Calculated properties

formula & space group & system & method & result \\
\hline
tetragonal gallium tantalate (GaTaO$_4$) & I4$_1$/amd, tetragonal & - & r2SCAN & volume 11.0 Å3/atom \\
trigonal lithium strontium orthosilicate (Li$_2$SrSiO$_4$) & P3$_1$21, trigonal & under 15 GPa pressure & HSE06@PBE & theoretical bandgap energy 6.96 eV \\
ScCu3Se3 & R-3 & +1.5% biaxial strain in the (0001) plane & vdW-DF-cx & volume 18.8 Å3/atom \\
monoclinic Na$_6$BiSbO$_8$ & P2, monoclinic & under biaxial strain of -1.5% in the (100) plane & PBEsol & a-axis lattice constant 5.596 Å; length of lattice vector b 6.557 Å; c 5.751 Å; density 4.975 g/cm^3; average nearest-neighbor distance 2.134 Å; shortest center-to-vertex distance in the O coordination polyhedron 1.959 Å \\